First-principles data

Compound; Symmetry; Method; Remark; Formation energy per atom [eV per atom]; measured
TiW4Si10; I4/mmm; PET-OMat-S (machine-learned potential); -; -0.35; -
Hf2ZrNbN4; P-6m2; PET-MAD-S 1.6 (machine-learned potential); -; -1.80; -
BaPdCuSi; R3m; PBEsol; -; -0.50; -
TaMoS2Se2; P2/m; r2SCAN+D3(BJ); -; -0.99; -
GaS; Pnnm; r2SCAN+D3(BJ); doubtful: it includes the strain energy of another functional's geometry; -0.76; GaS (hexagonal, P63/mmc): formation enthalpy = -209.2 kJ/mol (298 K)
Nb2IrSi2; P4/mbm; r2SCAN+SOC; -; -0.72; -
Cr2NiB2; Immm; LDA; doubtful: it includes the strain energy of another functional's geometry; -0.45; -
RuRh2Ga3; P4/mmm; r2SCAN+D3(BJ); -; -0.66; -
CsCuZnSe2; Cmme; r2SCAN+rVV10; -; -0.85; -
Ru3CuAl2; P-3m1; PBEsol; -; -0.26; -
Zr3Ni4Si2; P-62m; r²SCAN; -; -0.71; -
Na2TiF6; P-31m; RPA@r2SCAN; doubtful: it includes the strain energy of another functional's geometry; -3.32; -
La3LuW6O24; P1; PBEsol; -; -2.68; -
ordered In0.75Ga0.25Te0.125Se0.625S0.25; Cm; MACE-MPA-0+D3(BJ) (machine-learned potential); -; -0.50; -
V2MoSe6; C2/m; LDA; doubtful: it includes the strain energy of another functional's geometry; -0.67; -
Co2Ni3Pt5Cu6; P1; PBEsol; -; 0.01; -